Simulation summary

Ti4Ni3PtGe4 [P-43m] was studied in HISS, where its calculated band gap equals 0.44 eV.